DFT results

SiTe (Cmc2$_{1}$), -3% biaxial strain in the (010) plane, other dimensions held | PET-OMAD-S+D3(BJ) (machine-learned potential) (remark: doubtful: it relaxed to a cell whose proportions differ from the given one's by over 8%) | ΔE vs. the undeformed cell 13.30 meV per atom | half-trace of the in-plane stress tensor (compression negative) -2.998 GPa
GaNbO4 (F-43m), +1.5% uniaxial strain along [110], other dimensions held | LAK | ΔE vs. the undeformed cell 1.706 meV per atom | σ$_{uniaxial}$ (tensile > 0) 1.663 GPa
δ-SnAu, +2.4% biaxial strain in the (0001) plane, other dimensions held | DFT-r2SCAN (remark: doubtful) | ΔE vs. the undeformed cell 14.76 meV per atom
YGaAl3N5 (Imm2), +1.5% biaxial strain in the (100) plane | DFT (LDA) | ΔE vs. the undeformed cell 6.126 meV per atom | half-trace of the in-plane stress tensor (compression negative) 5.661 GPa